According to rev-vdW-DF2, adsorbed C$_{2}$H$_{4}$ on Si-terminated TaSi$_{2}$(10$\bar{1}$2) has a ΔE$_{ZPE}$ upon adsorption of 0.04 eV, a Bader net charge Q$_{ads}$ of -1.23 e, an adsorption-induced work function shift Δφ for a surface area of 1.53 nm² per adsorbate of -0.35 eV and an upper end of the adsorbate's harmonic vibrational spectrum of 2998 1/cm.
According to PBEsol ΔSCF on r2SCAN+rVV10 geometries, a Cl atom (bonded to B) of intact adsorbed BCl3 on bare, unpassivated amorphous InGaZnO$_{4}$ (coverage = 0.86/nm2) (remark: its lab check passed, but had no case like this; one small patch, and a learned potential made the glass; partly dissociated, with a bond stretched by over 18%; at best metastable, as a reacted form is lower) has an E$_{B}$(Cl 2p3/2) (adsorbate-free surface E$_{vac}$ = 0, calibrated to one experimental line) of 205.17 eV.
At the rev-vdW-DF2 level, the reaction HCOO* → CO2* + H* on Ni(111) shows a transition-state C–H bond length for the bond being broken of 1.56 angstrom, a ν‡ (magnitude of the imaginary frequency, fixed slab) of 696 1/cm, a total net Bader charge of the adsorbed species in the TS geometry of -0.78 e and a ZPE correction to E$_{a}$,fwd of -0.18 eV.
At the rev-vdW-DF2//r2SCAN+rVV10 level, C2H2 adsorbed on hydroxylated anatase TiO2(001), with 4.7 terminal OH per nm² (coverage 0.78 per nm², intact) (remark: not checked against measurements; the real surface's reconstruction is left out) shows an adsorption energy, negative when adsorption is favourable of -0.32 eV.